compound, symmetry, theory, net magnetic moment [μB per atom]
TiMoCo₈Al₂, "P3m1, trigonal", LDA, 0.2